Computed values

## epsilon-Al8Fe5
r²SCAN results
largest local moment: 2.39 Bohr magnetons
μ_0M_s: 0.00 T
abs((N_↑ − N_↓)/(N_↑ + N_↓)) at E_F: 0.00 %
E(lowest non-FM order) − E(FM): -31 meV per magnetic atom